Computed values

a (111)-oriented Y₂ZnAs₄ surface in P4̄m2, No. 115 was studied in PBEsol, where its specific surface energy equals 0.87 J/m^2.